First-principles data

pyrite-type ZnSe2 [Pa-3] by LDA → average volume per atom 19.5 A^3/atom
Mo$_2$Si$_5$C$_7$ [R3m, rhombohedral], (0001) biaxial strain, ε = +2% by PET-OMAD-S (machine-learned potential) → average volume per atom 11.3 A^3/atom